Calculated properties

When Sc8C2N3 (space group C2/m, no. 12) is calculated with PET-OMAD-S (machine-learned potential), the lowest optical phonon at the zone centre (negative if imaginary) is 189.1 cm⁻¹.